crystal  space group  case  theory  remark  result
bare Ru(0001)  -  reaction RuO4 → RuO3* + O* at a full inhibitor layer of acetic acid (bound by AcOH → C2H3O2* + ½ H2; 7.6 per nm²), less one molecule per cell,, 1.57 nm² cell, gas at 10 Pa  transition-state theory on r²SCAN+rVV10  not checked against measurements; the product can fall back, so it assumes a further step that takes 1 s; with estimated vibrations  log10 of the net rate per site in s⁻¹ at 150 °C, ignoring competing reactions -3.3; log10 of the net rate per site in s⁻¹ at 250 °C, ignoring competing reactions -2.6; log10 of the net rate per site in s⁻¹ at 350 °C, ignoring competing reactions -2.1
amorphous InGaZnO4 (cooled at 270 K/ps)  -  In atom (neighbours O at 2.03, 2.07, 2.11, 2.32 and 2.49 Å; nearest metal Zn at 3.14 Å; 4.53 Å from the defect) at an O vacancy (charge +1; the missing O was bonded to 1 In and 2 Zn; nearest metals Zn at 1.7 Å, In at 1.9 Å, Zn at 2.3 Å, In at 3.3 Å and Zn at 3.3 Å)  LAK on r²SCAN geometries  a learned potential made the glass; it may ionize in a larger cell; this form is never the stable one in HSE06  l = 0 component of the spin population in the atom's PAW augmentation sphere 0.002 electrons; p-projected spin density integrated over the atomic PAW sphere 0.000 electrons; spin-up minus spin-down d occupation in the atom's PAW sphere 0.000 electrons
amorphous Al2O3 with 7.2 OH per nm²  -  reaction [C4H10Si]H* + MoCl5 → [C4H10Si]MoCl4* + HCl at a full inhibitor layer of butylsilane (bound by SiH3(nBu) + H* → SiC4H11* + H2; 2.7 per nm²), less one molecule per cell,, 1.11 nm² cell  r²SCAN+rVV10  not checked against measurements; one patch of a glass that a learned potential made; the slab has a lower form  TS energy relative to separated reactants -0.20 eV; reaction barrier from the adsorbed state 1.07 eV; energy of the adsorbed products relative to the separated reactants -0.57 eV; reaction energy between isolated reactants and isolated products -0.23 eV
reaction IrH(PF3)4(g) + 23/2 H2O(g) → Ir(s) + 23/4 O2(g) + 4 PH3(g) + 12 HF(g)  -  -  RPBE//rev-vdW-DF2  this method missed its lab check, putting depositions too far uphill  reaction energy (electronic) 32.93 eV; ΔrG at 200 °C, pi = 1 bar for every gas 25.04 eV; ΔrG at 300 °C, pi = 1 bar for every gas 23.70 eV; ΔrG at 400 °C, pi = 1 bar for every gas 22.35 eV
B19 MoIr  Pmma  geometry optimized at the r²SCAN level, axis convention b < a < c  r²SCAN with spin–orbit coupling  -  ballistic-limit conductance per cross-sectional area, current crossing the (111) plane 1.07 ×10¹⁵ S/m²
amorphous In-Ga-Zn oxide (In:Ga:Zn = 4:2:3)  -  In atom (bonded to 5 O; 2.49 Å from the defect) at an O vacancy (charge 0; the missing O was bonded to 2 In and 2 Ga; nearest metals Ga at 1.5 Å, Ga at 1.9 Å, In at 2.4 Å, In at 2.5 Å and Zn at 3.5 Å)  HSE06 on r²SCAN geometries  such values missed their lab check, which had only other elements; a learned potential made the glass; it may ionize in a larger cell; the sign means little, as η is near 1  C_Q(¹¹⁵In) -104 MHz
pair of neutral Te and Re atoms in vacuum  -  lowest-energy state found, zero impact parameter, as a function of c.m. collision energy  scalar-relativistic r²SCAN  not checked against measurements; lacks spin-orbit coupling, which matters here  r_min at 1 eV 1.983 Å; r_min at 3 eV 1.909 Å; r_min at 10 eV 1.751 Å; r_min at 30 eV 1.541 Å; r_min at 100 eV 1.263 Å; r_min at 300 eV 1.005 Å
surface decomposition of C2H2* to CHC* + H* on the Al termination of Al3Ti(110)  -  -  rev-vdW-DF2  not checked against measurements  reaction energy at infinite separation of the adsorbed species 0.56 eV